clean Cu(111), surface Cu atom (bonded to H and 9 Cu; 0.1 Å above the adsorbate-free surface's top heavy atom) beside intact adsorbed SiH(NMe2)3, adsorbate coverage of 1.14 per nm² | PBEsol ΔSCF on r2SCAN+rVV10 geometries (remark: its lab check passed, but had no case like this) | Fermi-referenced Cu 2p3/2 XPS binding energy calibrated to a single measured peak: 932.79 eV | XPS chemical shift of Cu 2p3/2 from the substrate component: -0.02 eV
bare Cu2O (111) substrate, surface Cu atom (bonded to O; 1.2 Å below the surface's top heavy atom; one of 4 alike) | r2SCAN ΔSCF on r2SCAN+rVV10 geometries (remark: its lab check passed, but had no case like this; another termination may be more stable; the surface is metastable, as it has a lower form; its calibration, in a metal, may not carry over; less sure for a transition metal in a compound) | Cu 2p3/2 ionization potential (IP, relative to vacuum, aligned to one experimental line): 937.54 eV